Computed values

[LAK on r²SCAN geometries] amorphous In-Ga-Zn oxide (In:Ga:Zn = 1:3:2), In atom (neighbours O at 2.09, 2.10, 2.22, 2.42 and 2.47 Å; nearest metal Zn at 3.14 Å; 2.26 Å from the defect) with the most spin in its sphere at an O vacancy (charge +1; the missing O was bonded to 1 In, 1 Ga and 1 Zn; nearest metals In at 2.3 Å, Zn at 2.3 Å, Ga at 2.6 Å, Zn at 3.2 Å and Ga at 3.6 Å) (remark: not checked against measurements; a learned potential made the glass; it may ionize in a larger cell; the isotropic part lacks core polarization; this form is never the stable one in HSE06): ¹¹⁵In Fermi contact hyperfine coupling = 2190 MHz, ¹¹⁵In HFCC (smallest-magnitude principal component) = 2130 MHz, principal hyperfine parameter A_ii of ¹¹⁵In (second largest in magnitude) = 2133 MHz, largest-magnitude principal value of the ¹¹⁵In hyperfine tensor = 2307 MHz
[r²SCAN] amorphous In-Ga-Zn oxide (In:Ga:Zn = 3:2:1), In atom (neighbours O at 2.09, 2.09, 2.13, 2.13 and 2.38 Å; nearest metal Ga at 3.03 Å; 2.26 Å from the defect) at an O vacancy (charge +1; the missing O was bonded to 3 In and 1 Ga; nearest metals In at 1.9 Å, In at 2.3 Å, In at 2.5 Å, Ga at 2.8 Å and In at 3.8 Å) (remark: not checked against measurements; a learned potential made the glass; it may ionize in a larger cell; this method's Ga and In couplings were 30 to 70% too small in two measured radicals; the isotropic part lacks core polarization; this form is never the stable one in HSE06): ¹¹⁵In Fermi contact hyperfine coupling = 565 MHz, ¹¹⁵In HFCC (smallest-magnitude principal component) = 549 MHz, principal hyperfine parameter A_ii of ¹¹⁵In (second largest in magnitude) = 550 MHz, largest-magnitude principal value of the ¹¹⁵In hyperfine tensor = 597 MHz
[r²SCAN] amorphous InGaZnO4 of low density (4.75 g/cm³), In atom (neighbours O at 2.09, 2.17, 2.19, 2.32, 2.34 and 2.38 Å; nearest metal Ga at 2.99 Å; 5.09 Å from the defect) at an O vacancy holding one H (charge 0; as H on metal; the missing O was bonded to 2 In and 1 Zn; nearest metals Zn at 1.7 Å, In at 2.3 Å, In at 2.4 Å, Ga at 3.2 Å and Ga at 3.7 Å) (remark: not checked against measurements; a learned potential made the glass; this method's Ga and In couplings were 30 to 70% too small in two measured radicals; the isotropic part lacks core polarization; this form is never the stable one in HSE06): ¹¹⁵In Fermi contact hyperfine coupling = 150 MHz, ¹¹⁵In HFCC (smallest-magnitude principal component) = 145 MHz, principal hyperfine parameter A_ii of ¹¹⁵In (second largest in magnitude) = 146 MHz, largest-magnitude principal value of the ¹¹⁵In hyperfine tensor = 159 MHz
[HSE06 on r²SCAN geometries] amorphous In-Ga-Zn-O (In:Ga:Zn = 1:2:1), In atom (neighbours O at 2.06, 2.09, 2.10, 2.13, 2.30 and 2.62 Å; nearest metal Ga at 2.95 Å; 4.78 Å from the defect) at an O vacancy (charge +1; the missing O was bonded to 1 In, 2 Ga and 1 Zn; nearest metals Ga at 1.8 Å, In at 1.9 Å, Ga at 2.1 Å, Zn at 2.5 Å and Zn at 3.5 Å) (remark: not checked against measurements; a learned potential made the glass; this method's Ga and In couplings were 30 to 70% too small in two measured radicals; the isotropic part lacks core polarization; this form is never the stable one in HSE06): ¹¹⁵In Fermi contact hyperfine coupling = 26.3 MHz, ¹¹⁵In HFCC (smallest-magnitude principal component) = 25.1 MHz, principal hyperfine parameter A_ii of ¹¹⁵In (second largest in magnitude) = 25.1 MHz, largest-magnitude principal value of the ¹¹⁵In hyperfine tensor = 28.7 MHz